First-principles data

- Si<sub>3</sub>N<sub>4</sub>(0001) (β phase) covered by NH<sub>2</sub> at 6.0 per nm² and NH at 6.0 per nm², etch step (*N)2(*NH)SiF + HBr(g) → (*N)2SiBrF···*NH2 (HBr adding across the Si-N back bond (to *NH)), surface area of 1.50 nm² per cell: r2SCAN+rVV10 (remark: a proton is already shared or passed in the adsorbed state) ΔZPE_ads (before reaction) 0.17 eV
- reaction Ni(dmap)2* → Ni(CH3N(CH3)CH2C(CH3)O)(dmap)* + H* on Ni/Si-terminated NiSi(111) precovered with 1.3 dmap per nm², 1.54 nm² cell, dmap: 1-dimethylamino-2-propoxide: optB88-vdW//rev-vdW-DF2 (remark: the same calculation in rev-vdW-DF2 missed its lab check on clean surfaces' barriers; the barrier may be far too high, as the path may not begin at the reactant's lowest pose; the clean surface was searched harder than the layer) ΔΔE_TS (covered − clean, each vs. gas phase) 0.53 eV
- shorted metal-ferroelectric-metal structure of Pca2_1 Hf<sub>0.5</sub>Zr<sub>0.5</sub>O<sub>2</sub>(001) with Ti-terminated TiN(111) as top and bottom electrodes, 8 cation planes thick, ordered alloy, rock-salt TiN strained to fit the film, abrupt single-domain model, polarization counted from cubic fluorite, polarized from bottom to top, with one added H atom between cation planes 4 and 5 from the bottom, one per 79 Å², neutral cell: PBEsol on r2SCAN+rVV10 geometries (remark: not checked against measurements; the film became distorted at an interface) defect formation energy of the additional H, from H<sub>2</sub> at 0 K, without corrections 1.80 eV
- 4H-SiC, C–C complex (C<sub>i</sub>–C<sub>Si</sub>), 4H polytype, charge -1, spin 1/2, on the quasi-cubic site of Si, about Cs symmetry, nucleus: C with 3 C at 1.43 to 1.54 Å, part of the defect and with the most spin: r2SCAN on HSE06 geometries (remark: in a test radical the isotropic part was over 25% off the all-electron value) isotropic ¹³C hyperfine coupling constant 141 MHz, ¹³C anisotropic hyperfine parameter b (A∥ = a + 2b) 63.8 MHz
- m-HfO<sub>2</sub>(001)/a-SiO<sub>2</sub> heterostructure, O atom (bonded to 4 Hf at 2.09 to 2.26 Å; 2.1 Å from the defect's centre; 5.2 Å into the monoclinic HfO2 from the interface) at interstitial H (charge -1; 4.5 Å into the monoclinic HfO2 from the interface) in a stack: HSE06 ΔSCF (remark: atoms' shifts narrowly missed their lab check; one small model of the interface) O 1s core-level shift relative to the mean binding energy inside the defect-free monoclinic HfO<sub>2</sub> -0.30 eV
- a single Pd adatom at an A step (with a square microfacet) of Hf(0001): transition-state theory on RPBE with PBEsol's prefactor (remark: the same calculation in r2SCAN+rVV10 missed its lab check on barriers; the slab's magnetism may be an artefact; the prefactor is assumed, and may be tenfold off) exchange rate per path for step descent at 25 °C 2.7e-07 s⁻¹, exchange rate per path for step descent at 100 °C 0.0017 s⁻¹, exchange rate per path for step descent at 250 °C 38 s⁻¹, exchange rate per path for step descent at 400 °C 9700 s⁻¹
- Mo(110) (clean), band of the N-C stretch of CH3 bonded to N (one mode per cell) at the reacting site after the step NMe2* → NMe* + CH3* (earlier: NMe2 is adsorbed alone), in-plane cell area of 1.1 nm²: rev-vdW-DF2 (remark: the product may have lower forms) average length of the stretching bonds 1.467 Å
- galena (PbS), In incorporated on the Pb sublattice: r2SCAN+rVV10 d<sub>NN</sub>(In–S) at q = +1 2.64 Å, In off-site displacement, q = +1 0.01 Å
- reaction TiI4* → TiI3* + I* on Al-terminated γ-TiAl(110) precovered with 8.8 H per nm², in-plane cell area 1.37 nm²: harmonic transition-state theory on optB88-vdW//rev-vdW-DF2 (remark: the same calculation in rev-vdW-DF2 missed its lab check on clean surfaces' barriers; may be too fast, as any rise to the separated fragments isn't counted; DFT didn't follow the whole path) log10(k<sub>f</sub>/s⁻¹) at 200 °C 10.6, log10(k<sub>f</sub>/s⁻¹) at 300 °C 10.9, log10(k<sub>f</sub>/s⁻¹) at 400 °C 11.1, log10 of the reactive sticking coefficient at 300 °C, neglecting site blocking by the layer 0.0
- amorphous Ga<sub>2</sub>O<sub>3</sub>, Ga atom (bonded to 4 O at 1.83 to 1.87 Å) (the higher in coupling of 2 such), pristine, quenched model 6: LAK on r2SCAN geometries (remark: such values missed their lab check; a learned potential made the glass) ⁷¹Ga C_Q -12.1 MHz
- water attack on cluster-modeled ZrO<sub>2</sub> (Zr(OH)<sub>3</sub>-OZr(OH)<sub>3</sub>) with Zr-O bond rupture in aqueous solution, no extra explicit waters, [etchant] = 1 mol/L, by hydrolysis: r2SCAN-D4/SMD//B3LYP-D4 (remark: this method missed its lab check; the change with temperature is unreliable; the metal has fewer neighbors than in many solids, so may react far more easily than its film; the metal may hold too few waters; ωB97M-V's barriers on metals are below measured ones; forms with a further bridge, which can be much lower, were left out) log10 of the Eyring rate constant per bond (s⁻¹) in pure water at 80 °C 4.7, log10 of the Eyring rate constant per bond (s⁻¹) in pure water at 160 °C 6.1
- monoclinic ZrO2 (P21/c), Sc on Zr's site next to Ta on Zr's site, charge +1, spin 1/2, about C1 symmetry, nucleus: O with 1 Sc at 2.14 Å and 2 Zr at 2.20 to 2.26 Å, with the most spin: r2SCAN on HSE06 geometries ¹⁷O quadrupole coupling constant -12.5 MHz, integrated spin magnetization in the atom's Voronoi volume 0.719 electrons
- the reaction SiH2Br2* → SiH2Br* + Br* on Si/Ti-terminated C54-TiSi2(131) (axes a < b < c): rev-vdW-DF2 (remark: this method missed its lab check; it probably has a faster way to split) apparent activation barrier, referenced to the gas-phase reactant -1.91 eV
- alpha-Al<sub>2</sub>O<sub>3</sub> (R-3c), Tc incorporated on the Al sublattice, total spin moment of 1 μB in the +3 charge state and 2 μB in the +2 charge state: HISS mass-weighted displacement ΔQ between charge states +3 and +2 1.19 amu^½ Å, peak atomic displacement for the +3/+2 charge-state pair 0.13 Å
- Ag_5/TiO<sub>2</sub>(110) (rutile, clean surface), lowest-energy 2D structure, lying flat: r2SCAN+rVV10 (remark: depends on the slab's thickness) shortest Ag-Ag internuclear distance in the cluster 2.64 Å, shortest distance to a surface O atom 2.33 Å, total Bader charge of the cluster 0.90 e, cluster net spin magnetic moment from Hirshfeld analysis 0.0 μB, energy to detach the cluster from the support with its shape held frozen (positive if bound) 4.33 eV
- niobium carbide (NbC) (Fm-3m), Si incorporated on the Nb sublattice: optB86b-vdW on r2SCAN geometries (remark: not checked against measurements) Si impurity formation energy, referenced to bulk Si and bulk Nb 3.33 eV
- α-cristobalite SiO<sub>2</sub>(101) with OSiMe3 and OH coverages of 2.4 and 2.4 nm⁻², C atom (in a molecule with no bond to the surface; bonded to 2 H, N and C; one of 8 alike) of intact adsorbed Hf(NEt2)4, areal coverage of 0.61 per square nanometer: r2SCAN on r2SCAN+rVV10 geometries (remark: one of several forms of this termination) initial-state Bader charge of C (no core hole) 0.41 e, Bader charge on core-ionised C, counting the hole's positive charge -0.73 e, Bader electrons gained by the adsorbate upon core-hole creation (overestimates the charge transfer) 0.05, spread of the C 1s initial-state shifts across like atoms (highest minus lowest) 0.35 eV
- zinc-blende SiGe, Au incorporated on the Si sublattice, ordered alloy, total magnetic moment 0 μB for q = -1 and 1 μB for q = -2: HISS (remark: the spin is unsure; the same atoms are lower as another defect; such barriers missed their lab check, and real ones can be far lower) electron capture barrier E<sub>b</sub> (classical, CCD, initial charge state q = -1) 0.03 eV, ΔE<sub>b</sub> for e⁻ capture (Marcus), initial charge state -1 0.03 eV, hole capture barrier from Marcus theory (initial charge state -2) 2.22 eV
- monoclinic HfO<sub>2</sub> (P2<sub>1</sub>/c), Cu–Sr complex (Cu<sub>i</sub>–Sr<sub>Hf</sub>), charge +2, spin 1/2, about C1 symmetry, nucleus: Hf with 7 O at 2.02 to 2.29 Å, 3.93 Å from the atom with the most spin: PBEsol on HSE06 geometries (remark: the isotropic part lacks core polarization) isotropic hyperfine coupling constant of ¹⁷⁷Hf 3.20 MHz, dipolar ¹⁷⁷Hf hyperfine coupling constant T (A∥ = a<sub>iso</sub> + 2T) 3.53 MHz
- Si(100)-2×1 slab with the dangling bond of every dimer atom saturated by one H, reaction Si-H* + Al(NMe2)3 → Si-Al(NMe2)2* + HNMe2 (ligand exchange on a hydrogen-ended surface), in-plane supercell area of 1.18 nm²: rev-vdW-DF2//r2SCAN+rVV10 (remark: not checked against measurements) ΔE‡ relative to the adsorbed reactants 0.70 eV, energy of the transition state with respect to the infinitely separated reactants 0.04 eV, backward activation energy from the adsorbed product complex 1.42 eV, overall E<sub>a</sub> (max. rise from any state to a later state, incl. desorption) 1.33 eV
- surface reaction NH<sub>3</sub>(ads) + F(ads) → NH<sub>2</sub>(ads) + HF(ads) on Ru(0001) bearing 11.8 preadsorbed F per nm², in-plane cell area 1.02 nm²: optB88-vdW//rev-vdW-DF2 (remark: the same calculation in rev-vdW-DF2 missed its lab check on clean surfaces' barriers; an adsorbed state may be short-lived) reverse E<sub>a</sub> relative to isolated adsorbed products 0.98 eV
- gaseous RuI2(CO), name: carbonyldiiodoruthenium: binary-encounter-Bethe (BEB) theory on G0W0 levels//ωB97X-D3(BJ) (remark: not checked against measurements) peak total electron-impact ionisation cross-section 19.5 Å², electron ionization (EI) cross-section peak energy 62 eV
- a-GaZnO (Ga:Zn = 1:1), O vacancy holding one H (charge -1; with two electrons trapped on metals): r2SCAN (remark: not checked against measurements; a learned potential made the glass; with the core hole its sign may differ; some sites may ionize in a larger cell; some sites aren't minima in HSE06; some sites include a lasting rearrangement of the glass) 1σ spread of the initial-state O 1s core-level shift over 27 defect sites, each averaged over all O within 4 Å of the defect, referenced to the same atoms without the defect 0.10 eV
- a-InZnO (In:Zn = 2:1), In atom (bonded to 5 O and 1 H; to 6 O without the defect; 1.90 Å from the defect) at an O vacancy with one H 3.8 Å away (charge -1; as H on metal; the missing O was bonded to 3 In and 1 Zn; the metals nearest to the vacant site are Zn at 1.8 Å, In at 1.8 Å, In at 2.2 Å, Zn at 2.9 Å and In at 3.2 Å): r2SCAN (remark: not checked against measurements; a learned potential made the glass; it may ionize in a larger cell; metals trap two of the electrons, and in HSE06 such forms are almost never as stable as charge +1; without the cell's charged background, about 0.2 eV higher per unit of positive charge; with the core hole its sign may differ) initial-state In 1s core-level shift (CLS) from the mean In binding energy in the defect-free film 0.35 eV, defect-induced initial-state shift in the In 1s binding energy of the same atom 0.29 eV
- gaseous Sc(NHMe)3, name: tris(methylamido)scandium: ωB97X-D3(BJ) zero-point energy 4.355 eV
- aqueous cleavage of the Ge-O bond of GeH2(GeH3)-OH (a cluster model of germanium) by water, in neat water with 3 additional explicit waters, associative route: r2SCAN-D4/SMD//B3LYP-D4 (remark: this method missed its lab check) Gibbs free energy barrier at 25 °C (largest rise from the reactants or any preceding minimum) 89.9 kJ/mol, log10 of the Eyring rate constant per bond (s⁻¹) in pure water at 25 °C -3.0
- the gas-phase dissociative ionization e⁻ + Co(acac)(C4H6) → Co(C4H6)⁺ + acac + 2 e⁻, acac: acetylacetonato, ligand: butadiene: B2GP-PLYP-D3(BJ)//ωB97X-D3(BJ) (remark: not checked against measurements) thermochemical onset at 0 K 10.21 eV
- aluminum arsenide (AlAs), Cr incorporated on the Al sublattice, minimum-energy configuration at every charge state: HSE06 (remark: not checked against measurements) ΔE<sub>f</sub> (q = +1, E<sub>F</sub> = E<sub>VBM</sub>) at a hydrostatic volume change ΔV/V<sub>0</sub> = -1.5% 4 meV, ΔE<sub>f</sub> (q = +1, E<sub>F</sub> = E<sub>VBM</sub>) at a hydrostatic volume change ΔV/V<sub>0</sub> = +1.5% -4 meV, formation energy relative to the unstrained crystal at -2% biaxial strain in the (001) plane, most stable orientation, defect charge +1, Fermi energy at the valence band edge 63 meV, formation energy relative to the unstrained crystal at +2% biaxial strain in the (001) plane, most stable orientation, defect charge +1, Fermi energy at the valence band edge 109 meV, formation enthalpy change of the defect in charge state +1 with uniaxial loading along [110] to -1% strain, preferred orientation, Fermi energy at the valence-band edge 61 meV, formation enthalpy change of the defect in charge state +1 with uniaxial loading along [110] to +1% strain, preferred orientation, Fermi energy at the valence-band edge 28 meV
- a-InGaO (In:Ga = 1:5), Ga atom (bonded to 4 O; to 5 O without the defect; 2.77 Å from the defect) at interstitial H (charge +1; as a hydroxyl; nearest metals Ga at 2.3 Å, Ga at 2.6 Å, Ga at 2.8 Å, Ga at 2.8 Å and Ga at 2.8 Å): HSE06 on r2SCAN geometries (remark: such values missed their lab check; a learned potential made the glass) ⁷¹Ga C_Q 12.3 MHz
- gas-phase protolysis Cu(iPr-amd) + (CH3)2NNH2 → Cu(CH3N(CH3)NH) + HiPr-amd, HiPr-amd: N,N'-diisopropylacetamidine, iPr-amd: N,N'-diisopropylacetamidinate: PW6B95-D3(BJ)//ωB97X-D3(BJ) (remark: the same calculation in ωB97M-V missed its lab check on transition metals' reaction enthalpies) Δ<sub>r</sub>H(298 K) 37.2 kJ/mol
- Bi<sub>3</sub>SbTe<sub>6</sub> (R-3m), interstitial Cu atom, ordered alloy, chemical potentials referenced to the elemental phases: r2SCAN+rVV10 with HSE06 band edges (remark: a lower state may be missing; not checked against measurements) formation energy with the Fermi level at midgap 0.52 eV, most stable charge state with the Fermi level at midgap 1 e
- AlI<sub>3</sub>* + NiCl<sub>2</sub>* → AlClI<sub>3</sub>* + NiCl* step on the (100) surface of NiAl with Al termination: harmonic transition-state theory on r2SCAN+rVV10//rev-vdW-DF2 (remark: the same calculation in rev-vdW-DF2 missed its lab check on barriers; close to its periodic image, so may depend on the cell's size; further bonds break past the saddle) log10 of the forward rate constant in site⁻¹ s⁻¹ at 200 °C and unit coverages 7.1, log10 of the forward rate constant in site⁻¹ s⁻¹ at 300 °C and unit coverages 8.0, log10 of the forward rate constant in site⁻¹ s⁻¹ at 400 °C and unit coverages 8.6